We ran HSE06 on SnSiGe₂ [No. 25] and found that its computed maximum gap around the Fermi energy is 0.334 eV and its computed E_LUMO − E_HOMO is 0.334 eV. We ran PBEsol on a La_Sr center in strontium titanate [No. 167] (site fraction 1/8) and found that its length of lattice vector a is 5.510 Å, its lattice parameter c is 13.44 Å, its doped-site bond distance d_avg, averaged over the 12 nearest neighbours is 2.711 Å and its volume change per atom is 0.153 %.